First-principles data

Sn2Zn2SeTe3 [R-3m, No. 166] by PET-OMAD-S (machine-learned potential) (remark: without LO-TO splitting) → top zone-centre optical mode 144 cm^-1
C5H4O3 [P21/c], at 4 GPa by r2SCAN+D3(BJ) → directional harmonic mean hole mass ⟨1/mh*⟩⁻¹ 3.400 m_e
Ca2PdAu3In2 [P3m1, No. 156], -1% biaxial strain parallel to (0001) by GGA-PBEsol → mean atomic volume 21.0 Å^3/atom
Y2TiAu6 [P6/mmm, No. 191] by HSE (remark: doubtful: it includes the strain energy of another functional's geometry) → ΔHf -0.53 eV atom⁻¹
Nb3InO9 [P6mm] by GGA-PBEsol → near-Fermi-level density of states (DOS, window half-width ≈ 0.4 eV) 0.476 states/eV per atom
Fe3CoPt2Ni2 [Pmmm, No. 47], uniaxial [100] strain of +1.5%, laterally clamped by GGA-PBEsol → mean distance to the closest neighbouring atom 2.558 Å, shortest center-to-vertex distance in the Fe coordination polyhedron 2.545 Å, maximum distance from Fe to its first-shell neighbors 2.609 Å
C2H2Cl4 [P21/c] by HSE06+D3(BJ) → calculated bandgap energy 6.72 eV
SrCaPtCuAl4 [C2], C2 order by PET-OMAD-S (machine-learned potential) → incompressibility 55 GPa